| formula | space group | functional | bulk resistivity times mean free path along the axis where the product is largest [×10⁻¹⁶ Ω m²] |
|---|---|---|---|
| ZrCu3Zn | P21/m, no. 11 | DFT-r2SCAN | 25.6 |
| SrPd2P2 | I4/mmm, no. 139 | DFT-r2SCAN | 16.7 |
| Hf2RhAu | P4/mmm, no. 123 | DFT-r2SCAN | 17.1 |
| Na4Pb | I4/m | DFT-r2SCAN | 68.7 |
| Sc2V2Ge2N | I4/mmm, no. 139 | DFT-r2SCAN | 53.9 |
| MgSn3 | I4/mmm, no. 139 | DFT-r2SCAN | 9.79 |
| AgGaAl | C2/m, no. 12 | DFT-r2SCAN | 15.2 |
| Nb3S4 | P-3m1 | r2SCAN+rVV10 | 155 |
| Pd7Au3Zn2 | Fmmm, no. 69 | DFT-r2SCAN | 13.0 |
| Sr2Zn12Al5 | R-3m | DFT-r2SCAN | 20.5 |
| SnBi | P4/nmm | r2SCAN+rVV10 | 31.4 |
| Y4Cu2AuZn | R-3m | DFT-r2SCAN | 15.5 |
| Zr4Ir3Pt | Pm | DFT-r2SCAN | 19.6 |
| RhZn2Ge | P63/mmc | DFT-r2SCAN | 67.6 |
| Y7Ir2Te2 | Imm2, no. 44 | DFT-r2SCAN | 115 |
| SrIrAl11 | C2/m, no. 12 | DFT-r2SCAN | 20.6 |